Calculated properties

[r2SCAN+rVV10] lanthanum magnesium zinc telluride (La2MgZnTe5) (space group Cmc21): Pugh ratio (K/G) = 1.93, longitudinal wave speed cL = 3.79 km s⁻¹, shear sound velocity = 2.10 km s⁻¹, average sound speed v_avg = 2.34 km s⁻¹, Debye temperature θD = 224 K, minimal lattice thermal conductivity (k_min) = 0.46 W/m-K